DFT results

## LiAlTi₂O₆ in Pmm2
r2SCAN results
formation enthalpy: -2.95 eV atom⁻¹

## Hf₂Zr₂SnS₁₀ in P-3m1, +1.5% (0001) biaxial strain
PBE+D3(BJ) results
relative change in the (0001) interplanar spacing: -0.725 %

## Sn2SSe in R-3m
PBE results
shear modulus (VRH average): 29.93 GPa
Hill-averaged Young's modulus: 75.09 GPa
elastic stiffness coefficient c11: 88.93 GPa
elastic stiffness coefficient c12: 26.57 GPa
elastic stiffness coefficient c13: 37.97 GPa
elastic stiffness coefficient c33: 75.86 GPa

## ZrMoN₂ in R-3m, at 20 gigapascals
r2SCAN results
volume: 10.4 Å³/atom